With r2SCAN, we obtain for Sc₄MgRu₃ (P4/mmm, No. 123) an interband ε2 (0.5 eV) of 79, an interband ε2 (0.75 eV) of 34, an interband ε2 (1 eV) of 24, an interband ε2 (1.25 eV) of 19, an interband ε2 (1.5 eV) of 26 and an interband ε2 (2 eV) of 19.

Calculations on BaAg2Sn2 (I4/mmm) with r2SCAN yield an interband ε2 (0.5 eV) of 17, an interband ε2 (0.75 eV) of 10, an interband ε2 (1 eV) of 10, an interband ε2 (1.25 eV) of 8.1, an interband ε2 (1.5 eV) of 7.8 and an interband ε2 (2 eV) of 13.

Calculations on UAu₂Sn (I4/mmm, No. 139) with r2SCAN yield an interband ε2 (0.5 eV) of 65, an interband ε2 (0.75 eV) of 52, an interband ε2 (1 eV) of 48, an interband ε2 (1.25 eV) of 45, an interband ε2 (1.5 eV) of 42 and an interband ε2 (2 eV) of 20.

With r2SCAN, we obtain for Y₅MgAg₄ (P4/mmm, No. 123) an interband ε2 (3 eV) of 6.4 and an interband ε2 (5 eV) of 4.6.